First-principles data

With MEAM (force field), we obtain for MnFe4Ni3 (space group Pmm2) a lowest zone-center optical phonon frequency (negative if imaginary) of 25.81 cm-1.
Calculations on Cu₂Ba₂AsSbF₂ (space group P4mm) ((001) biaxial strain, ε = +1.2%) with HSE06 hybrid DFT yield a calculated bandgap energy of 0.00 eV.
With HLE17, we obtain for Fe₂BaP₄O₁₄ (space group C2/c) (remark: not the ground state) a maximum local spin moment of 4.132 μ_B.
With mBEEF, we obtain for Zn₂SnCdO₄ (space group Imm2) a calculated minimum direct energy gap of 1.633 eV.
With r2SCAN meta-GGA, we obtain for Ag₄SrGe₃ (space group P4/mmm) a compression modulus of 73 GPa.
With DFT (PBEsol), we obtain for RhThAs (space group P4/nmm) an average volume per atom of 21.9 Å³/atom.
Calculations on BiGa₂MnO₈ (space group Cmmm) (in the unit cell of MnGa₂SbO₈) with DFT (PBEsol) yield a near-Fermi-level density of states (DOS, window half-width ≈ 0.4 eV) of 0.249 states/eV per atom, a spin polarization P close to the Fermi level of 67.80 % and a maximum local spin moment of 1.833 μ_B.
With HLE16, we obtain for C16H11N3 (space group P-1) (at 4 GPa) a hole effective mass (harmonic mean over directions) of 2.286 m_0.
With MACE-MPA-0 (machine-learned potential), we obtain for Cu₂Ca₂BaSi₂ (space group R3̄m) a lowest zone-center optical phonon frequency (negative if imaginary) of 49.48 cm-1.
Calculations on FeKF₆ (space group R3̄) with DFT (PBEsol) (remark: doubtful) yield an electron band mass of 5.47 m_0.
With HSE06 hybrid DFT, we obtain for Ba2CdSeO6 (space group Fm-3m) a compression modulus of 128 GPa.
With r²SCAN+D3(BJ), we obtain for C24H16 (space group P21) (at 4 GPa) a hole effective mass (harmonic mean over directions) of 1.592 m_0.
With DFT (PBEsol), we obtain for Sc₆Te₂S (space group C2/m) an average volume per atom of 21.3 Å³/atom.
With SCAN+rVV10, we obtain for NiSrCl₆ (space group R3̄) an average volume per atom of 23.7 Å³/atom.
Calculations on Pt₂HfNbTe₈ (space group C2/m) with r²SCAN+SOC (remark: doubtful: it includes the strain energy of another functional's geometry) yield a heat of formation of -0.54 eV per atom.
Calculations on HgZnSSe (space group P3m1) with DFT (PBEsol) yield a density of 6.546 g cm⁻³, an avg. NN distance rNN of 2.409 Å, a cell parameter a of 4.064 Å, a c of 6.685 Å and an average distance from the Zn site to its 4 nearest neighbors of 2.433 Å.
Calculations on MgCu2In2S5 (space group P1) (P1 order) with DFT (PBEsol) yield an E − E(Cm ordering) of 17.64 meV atom⁻¹.
With RPA@r²SCAN, we obtain for B₃N₂As (space group Fmm2) a heat of formation of -0.25 eV per atom.
With DFT-LDA, we obtain for CoFe₃Ir₄Sr₈ (space group R3m) (remark: doubtful: it includes the strain energy of another functional's geometry) a heat of formation of 0.01 eV per atom.
Calculations on K2SrCdSb2 (space group P-4m2) (on the lattice of Rb2SrCdSb2) with r2SCAN meta-GGA (remark: doubtful) yield a hole effective mass (harmonic mean over directions) of 0.402 m_0.
With DFT-LDA, we obtain for Ir₂MoCr (space group P2/m) (remark: doubtful: it includes the strain energy of another functional's geometry) a heat of formation of -0.25 eV per atom.
With r2SCAN meta-GGA, we obtain for Nb₉S₈ (space group P1) (in the unit cell of V₉S₈) a near-Fermi-level density of states (DOS, window half-width ≈ 0.4 eV) of 0.364 states/eV per atom.
With M08-HX, we obtain for Cu₂InLaTe₄ (space group P2/m) a calculated bandgap energy of 2.65 eV.
With DFT (PBEsol), we obtain for Nb₃TaAs₂P₂ (space group C2) ((001) biaxial strain, ε = +4.5%) a near-Fermi-level density of states (DOS, window half-width ≈ 0.2 eV) of 0.192 states/eV per atom, an E(ε) − E(0) of 78.26 meV atom⁻¹ and a ⟨σ∥⟩ (tension positive) of 15.66 GPa.